compound & symmetry & system & functional & remark & result \\
\hline
AcLaTl2Se3S & Pm & - & GGA-PBEsol & - & hole effective mass (harmonic mean over directions) 0.322 m₀; G$_{Hill}$ 19.68 GPa; modulus of elasticity (Hill average) 50.35 GPa; largest normal-mode wavenumber at the simulation cell's Brillouin-zone center 204.8 1/cm; ΔE$_{mix}$ vs. P2/m AcLaTl$_2$Se$_4$ and P2/m AcLaTl$_2$S$_4$ 2.847 meV/atom; Voigt-Reuss-Hill Poisson ratio ν$_{VRH}$ 0.279 \\
Ti3RhPt2 & P4/mmm & - & TM & - & density of states within about 0.2 eV of the Fermi energy 1.088 states/eV per atom \\
tetragonal BeAg2GeTe4 & I-42m, tetragonal & cell parameters taken from BeAg2SnTe4 & GGA-PBEsol & - & density of states within about 0.2 eV of the Fermi energy 0.317 states/eV per atom \\
magnesium gold gallium sulfide Mg$_2$AuGaS$_4$ & I$\bar{4}$2m, #121 & - & r²SCAN & without LO-TO splitting & highest Γ-point phonon frequency 359 1/cm \\
K$_2$ZnGeO$_4$ & I$\bar{4}$, #82 & - & GGA-PBEsol & - & θ$_D$^el 341.8 K \\
intermetallic PdAg$_5$ & Cmmm, #65 & - & GGA-PBEsol & - & density of states within about 0.2 eV of the Fermi energy 0.268 states/eV per atom \\
silver gold chloride AgAuCl$_4$ & C2/c, #15 & +2% biaxial strain in the (001) plane & r2SCAN+D3(BJ) & without LO-TO splitting & highest Γ-point phonon frequency 347 1/cm \\
GaBrI$_2$ & P$\bar{1}$, #2 & - & r2SCAN+D3(BJ) & - & effective mass of electrons 1.05 m₀ \\
intermetallic TiVW$_6$ & P4/mmm, #123 & - & GGA-PBEsol & - & elastic stiffness constant C$_{44}$ 98.84 GPa; Voigt-Reuss-Hill Poisson ratio ν$_{VRH}$ 0.325; longitudinal wave velocity of the polycrystalline aggregate 5.117 km/s; polycrystalline transverse sound velocity 2.608 km/s; θ$_D$^el 350.9 K \\
barium strontium nickel oxide BaSr$_2$NiO$_4$ & C2/c, #15 & at 2.5 GPa & GGA-PBEsol & - & largest atomic spin magnetic moment 1.226 Bohr magnetons \\
rubidium strontium cadmium oxide Rb$_2$SrCd$_2$O$_4$ & C2/m, #12 & - & DSH & - & calculated smallest direct gap 4.107 eV \\
Al$_2$B$_3$P$_4$As & R3m, #160 & - & r²SCAN & without LO-TO splitting & highest Γ-point phonon frequency 761 1/cm \\